PBEsol predicts that Zn₄Au₃MgBa₂ (P4̄m2) has an electronic DOS in a window of about ±0.4 eV centered on the Fermi energy of 0.537 states/eV per atom. PBEsol gives a neutral W-on-Mo antisite in W2MoAl3N6 (P3m1) (48-atom cell, from the pure elements) (remark: doubtful: the cells may differ in a second way, such as a distortion that only some of them made, so their differences needn't come from the stated change) a formation energy of -0.1 eV. SCAN0 gives a neutral S vacancy (4-fold site) in MgTa2S4 (Imm2) (35-atom cell) a computed maximum gap around the Fermi energy of 1.398 eV and a computed gap between the highest occupied and lowest unoccupied levels of 1.398 eV. PBEsol gives the Te_P defect (site 2 of 3) in In₆N₂P₃Sb (Pm) (on 1 of 6 sublattice sites) an electronic DOS in a window of about ±0.4 eV centered on the Fermi energy of 0.175 states/eV per atom. HSE06 gives the neutral Sb_As defect (next to 4 Al) in Al₃GaAs₂Sb₂ (R3m) (32-atom supercell, referenced to the pure elements) (remark: doubtful: it includes the strain energy of another functional's geometry) a formation energy of 0.6 eV. HSE06 predicts that the (112̄0) surface of NiRhRu₄ (P3m1) (d_slab = 6.7 Å) has a workfunction of 4.5 eV. SevenNet-0+D3(BJ) (machine-learned potential) predicts that KSnFI2 (P21/m) (remark: doubtful: it relaxed to a cell whose proportions differ from the given one's by over 8%) has a Hill-averaged shear modulus GH of 5.80 GPa, an E_VRH of 14.96 GPa and a Poisson's ratio (Voigt–Reuss–Hill average) of 0.289. SevenNet-0 (machine-learned potential) predicts that the neutral Sn_Se defect (next to 3 In and 1 Mg) in In₄SnMgSe₈ (R3m) (28-atom supercell, referenced to the pure elements) has a formation energy of 1.5 eV. r2SCAN+SOC gives the Y_Ba defect in Mg₂BaSi₂ (I4/mmm) (on 1 of 5 sublattice sites) a substitutional energy of 0.7 eV. rVV10 gives 2H-NbSe2 (P63/mmc) an electronic DOS in a window of about ±0.4 eV centered on the Fermi energy of 0.756 states/eV per atom. HSE06 gives the (101̄0) surface of AlTaZrC (P6₃mc) (d_slab = 10.9 Å) (remark: doubtful: it includes the strain energy of another functional's geometry) a surface formation energy of 2.9 J/m². HISS+SOC gives the (112̄0) surface of ZnCaSbH (R3̄m) (d_slab = 8.6 Å) an electron affinity of 2.8 eV.